First-principles data

## Sc2AgAl (Fm-3m, No. 225)
r²SCAN results
density: 4.67 g/cm³
energy above competing phases: 6 meV/atom
states at Fermi level: 0.58 per eV per atom